crystal  system  theory  remark  total electron-impact ionization cross section at 70 eV [Å²]  total electron-impact ionization cross section at 100 eV [Å²]  total electron-impact ionization cross section at 200 eV [Å²]  total electron-impact ionization cross section at 500 eV [Å²]  total electron-impact ionization cross section at 1000 eV [Å²]
gaseous Zr(OMe)4(OMe2)  name: (dimethyl ether)tetramethoxozirconium  binary-encounter-Bethe (BEB) theory on G0W0 levels//ωB97X-D3(BJ)  not checked against measurements  33.0  32.8  26.7  16.1  9.81